otherwise passivated Si(001)-(2×1):H surface, reaction Al(CH3)3(g) → Al(CH3)2* + CH3* (dissociative adsorption) at the two atoms of one dimer (bare Si and bare Si), 2.36 nm² cell by r2SCAN+rVV10 (remark: this method missed its lab check on barriers; no saddle was found; the barrier from the intact adsorbed state is unknown) -> activation barrier (from the start of the path) 0.00 eV